First-principles data

compound, symmetry, case, functional, remark, calculated bandgap [eV]
VW2O6, P4_2/mnm, -, hybrid DFT (HSE06), -, 0.00
NiPt6Co4Fe, Pmm2, -, hybrid DFT (HSE06), doubtful: the cell isn't fully relaxed, 0.00
CdHg3S3Se, R3m, -, DFT (r2SCAN), -, 0.00
Pt2Nb2GeSi, Pmc2_1, cell parameters taken from Nb2Ni2GeSi, DFT (r2SCAN), -, 0.00